ordered Hf₀.₅Zr₀.₅SeS₂ [Pm] | r2SCAN+rVV10 | cell volume per atom: 21.6 A^3/atom
BrGe₄La₃ [P4̄m2] | r2SCAN+rVV10 | cell volume per atom: 26.8 A^3/atom